| formula | symmetry | case | method | remark | result |
|---|---|---|---|---|---|
| SiO2-covered Si(001) (model #2) | - | O atom (bonded to 2 Si at 1.63 to 1.66 Å with an angle of 141°; 2.9 Å from the defect's centre; 0.7 Å into the Si from the interface) at interstitial H (charge 0; spin moment 1 μB; 0.1 Å into the Si from the interface) in a stack | r2SCAN ΔSCF on HSE06 geometries | atoms' shifts narrowly missed their lab check; one small model of the interface; the mean of any spin-split line; includes this model's interface dipole | core-level O 1s binding-energy shift (relative to the mean line inside the amorphous SiO2 without the defect) -1.27 eV |
| single gas-phase pair of neutral C and Rh atoms | - | lowest-lying state found, measured from the free-atom dissociation limit | scalar-relativistic r2SCAN | not checked against measurements | interaction energy (0.45 Å apart) 750.8 eV; interaction energy (0.5 Å apart) 557.5 eV; interaction energy (0.6 Å apart) 316.9 eV; interaction energy (0.7 Å apart) 175.9 eV; interaction energy (0.8 Å apart) 94.79 eV; interaction energy (0.9 Å apart) 49.76 eV |
| methylated a-SiO2 slab modeling SiOCH, bearing 2.8 Si-CH3 groups and 1.4 OH groups per nm² | - | reaction O-H* + Ta(NMe2)5 → O-Ta(NMe2)4* + HNMe2 (Ta(NMe2)5 = pentakis(dimethylamido)tantalum) at a full inhibitor layer of bis(dimethylamino)dimethylsilane (bound by SiMe2(NMe2)2 + H* → SiC4H12N* + C2H7N; 0.7 per nm²), cell footprint 1.45 nm² | r2SCAN+rVV10 | not checked against measurements; one patch of a glass that a learned potential made; the slab may have a lower form | reaction energy (from the separated reactants to the adsorbed products) -1.04 eV; reaction energy (from the separated reactants to the separated products) -0.59 eV |
| ordered Sc0.125Al0.875N | Cm | Ti substitutional on Al (TiAl), ordered alloy, Wyckoff position 2a, coordinated by 4 N at an average distance of 1.91 Å | DD-RSH-CAM | this method missed its lab check on levels | zero phonon line (hole capture at charge 0) 3.78 eV; relaxation energy (hole capture at charge 0) 0.94 eV; mean phonon energy (hole capture at charge 0) 83 meV; lower bound on the Huang Rhys factor (hole capture at charge 0) 11.4; classical barrier to nonradiative capture (hole capture at charge 0) 2.13 eV; emission peak if radiative (hole capture at charge 0) 2.83 eV |
| amorphous In-Ga-Zn-O (In:Ga:Zn = 1:3:2) | - | O atom (bonded to 2 Ga and 1 Zn at 1.85 to 1.88 Å), non-defective cell, melt-quench realization 2 | HSE06 on r2SCAN geometries | such values missed their lab check; a learned potential made the glass | quadrupole coupling C_Q of ¹⁷O 5.47 MHz |
| amorphous In-Ga-Zn-O (In:Ga:Zn = 1:2:1) | - | Ga atom (bonded to 5 O at 1.79 to 2.34 Å), non-defective cell, melt-quench realization 2 | HSE06 on r2SCAN geometries | such values missed their lab check; a learned potential made the glass | quadrupole coupling C_Q of ⁷¹Ga -30.7 MHz |
| gaseous Pt(allyl)2 | - | - | PBE0-D3(BJ) | - | dipole moment 0.32 D; HOMO energy -6.08 eV; computed HOMO-LUMO gap 5.79 eV; zero-point energy 373.3 kJ/mol; standard entropy at 298 K 364 J/(mol K); harmonic wavenumber of the strongest infrared band 543 cm-1 |
| O-O dimer formed by self-trapped holes (peroxide, defect charge +2) in an amorphous oxide with cation ratio In:Ga:Zn = 3:2:1 | - | on atoms at most a few Å from an O site at the VB maximum, starting bond distances to Ga/Zn/In = 1.80/2.03/2.11 Å | DFT-r2SCAN | a learned potential made the glass; not checked against measurements, and a related check on crystals missed; one site in one model; the holes would rather be in the valence band | transition level below conduction band (+2/0) 1.49 eV; transition level above valence band (+2/0) -0.39 eV |
| single gas-phase pair of neutral Sc and Br atoms | - | lowest-lying state found, measured from the free-atom dissociation limit | scalar-relativistic PBE0 | not checked against measurements | interaction energy (2 Å apart) -2.441 eV; interaction energy (2.2 Å apart) -3.718 eV |
| wurtzite Al0.67Sc0.33N with Zn on 4.17% of the cation sites and Ti on 4.17% of the cation sites | - | stress-free, one quasi-random Al28Sc16Ti2Zn2N48 cell | DFT-r2SCAN | not checked against measurements | lattice constant a 3.281 Å; lattice constant c 5.017 Å |
| amorphous In-Ga-Zn-O (In:Ga:Zn = 3:1:1) | - | O atom (bonded to 2 In and 2 Zn; 3.57 Å from the defect) at an O vacancy (charge 0; the missing O was bonded to 2 In and 1 Zn; nearest metals In at 1.3 Å, In at 2.2 Å, Zn at 2.8 Å, Ga at 3.2 Å and In at 3.5 Å) | HSE06 on r2SCAN geometries | such values missed their lab check; a learned potential made the glass; includes a lasting rearrangement of the glass | quadrupole coupling C_Q of ¹⁷O 2.40 MHz |
| CH3CH(CH)O–TiSi2(131) adsorption system (Strukturbericht C54 substrate, Si/Ti termination, Miller indices in the a < b < c setting) | - | - | r2SCAN+rVV10//rev-vdW-DF2 | the same calculation in rev-vdW-DF2 missed its lab check | formation energy (against CH4(g), H2O(g) and H2(g)) 1.48 eV |
| m-Hf0.5Zr0.5O2 (111) slab in vacuum (P21/c, 8 cation layers) | - | lateral cell dimensions optimized, areas counted as cut, Hf and Zr on alternating atomic planes, nothing adsorbed | r2SCAN+rVV10 | not checked against measurements | spacing between cation layers 7 and 8 (counted from the face with the higher vacuum level) 2.838 Å |
| YNiAl3 | Pnma | geometry optimized at the r²SCAN level, axis convention b < a < c | LAK + Boltzmann transport with a constant mean free path | not checked against measurements | transverse orbital magnetoresistance Δρ/ρ (averaged over three axes, with field times mean free path at 100 T nm) 2.0 %; transverse orbital magnetoresistance Δρ/ρ (averaged over three axes, with field times mean free path at 1000 T nm) 44 %; longitudinal orbital magnetoresistance Δρ/ρ (averaged over three axes, with field times mean free path at 100 T nm) 0.66 %; longitudinal orbital magnetoresistance Δρ/ρ (averaged over three axes, with field times mean free path at 1000 T nm) 12 % |
| gas-phase dissociation WCp(CO)⁻ → W(CO) + Cp⁻ | - | - | ωB97M-V//ωB97X-D3(BJ) | not checked against measurements; a ground state's spin is unsure; spin-contaminated; the ion may have a lower form | dissociation energy at 0 K 3.92 eV |
| pristine (-111) facet of m-ZrO2 | - | Zr atom (in C6H18N3Zr; bonded to 3 N, and to 3 O of the surface) of reacted Zr(NMe2)4 (split into C6H18N3Zr (on O and Zr) and C2H6N (on Zr)), areal coverage of 0.75 per square nanometer | r2SCAN ΔSCF on r2SCAN+rVV10 geometries | not checked against measurements; other products may be lower; less sure for a transition metal in a compound | core-level Zr 3d5/2 binding-energy shift (relative to Zr bonded to 4 N in gaseous Zr(NMe2)4) 0.94 eV; initial-state part of the Zr 3d5/2 shift (relative to Zr bonded to 4 N in gaseous Zr(NMe2)4) 1.89 eV; final-state (screening) part of the Zr 3d5/2 shift (relative to Zr bonded to 4 N in gaseous Zr(NMe2)4) -0.95 eV |